DFT results

Q: What does PBEsol, quasi-harmonic to first order give for PmTiSbO6 in P312?
A: The average linear thermal expansion coefficient from 300 to 1000 K calculated with PBEsol is 5.3 ppm/°C, the direction-averaged linear CTE at 300 K from PBEsol is 4.1 ppm/°C, the average Grüneisen parameter at 300 K (PBEsol) is 0.71, the thermal pressure coefficient αK_T at 300 K (PBEsol) is 1.73 MPa/K, the αa at 300 K (PBEsol) is 3.7 ppm/°C and the b-axis coefficient of thermal expansion αb at 300 K calculated with PBEsol is 3.7 ppm/°C.

Task: estimate the r2SCAN result for RbSnF3 in R3c.
Answer: low-frequency dielectric constant 5.7

Q: What does r2SCAN give for CeIrPN in P4/nmm?
A: The r2SCAN resistivity of a square wire of width 8 nm at 300 K is 49.1 micro-ohm cm.

Task: estimate the r2SCAN result for Sr7W4O19 in C2/m.
Answer: magnetic moment 0.00 μB/atom

Task: estimate the r2SCAN result for Li2TaP2 in P-3m1.
Answer: E_f -0.72 eV per atom

Task: estimate the r2SCAN result for LaPa3O9 in P3m1 (temperature: 300).
Answer: four-phonon scattering fraction for heat-carrying modes at 300 K from the Boltzmann transport equation with r2SCAN 4 % and phonon mean free path at which the normalized cumulative κL reaches 0.5 (BTE with r2SCAN, T = 300 K) 21.7 nm

Task: estimate the r2SCAN result for RbGa3Ge3Te2 in Amm2.
Answer: rms Fermi velocity 5.48 10⁵ m/s and intermediate plasma frequency ωp normalized to the smallest ωp 3.2

Q: What does HSE06 give for barium orthotitanate in Fmm2?
A: The computed smallest direct gap is 3.82 eV.

Q: What does PBEsol with the coupling to phonons give for Zr3AlH in Pm-3m?
A: The γ is 12.89 mJ/(mol K²).

Task: estimate the r²SCAN+rVV10 result for ordered Hf0.5Ti0.5F4 in Cmmm (remark: without LO-TO splitting).
Answer: highest phonon wavenumber at q = 0 (without LO–TO splitting) 699 cm-1

Q: What does r2SCAN give for CsLaGeTe4 in P21?
A: The energy gain from the polar distortion is 13.7 meV per atom and the barrier height ΔE for switching the polarization from +P to −P is 13.7 meV per atom.

Q: What does PBE give for ordered Ga0.5Al0.5VO4 in Cm?
A: The low-frequency dielectric constant is 25.2.